DFT results

α-cristobalite SiO2(101) terminated by 4.9 non-geminal single silanol groups per nm², reaction O-AlEt2* + OH → O-AlEt(OH)* + Et (ligand's substitution by a radical; following O-H* + AlEt3 → O-AlEt2* + C2H6; the grafted Al is bonded to one O and one OH of the surface), surface supercell of 1.63 nm² by r2SCAN+rVV10 (remark: not checked against measurements; the surface has already gained unpaired spins) → activation energy with respect to the adsorbed reactant 0.06 eV